| Formula | Space group | Functional | Remark | Mixing enthalpy with respect to Immm Mg₅S₃Se₂ and Immm Mg₅S₃Te₂ [meV/atom] |
|---|---|---|---|---|
| ordered MgS₀.₆Te₀.₂Se₀.₂ | Imm2 | CAM-B3LYP | doubtful: it includes the strain energy of another functional's geometry | 11.87 |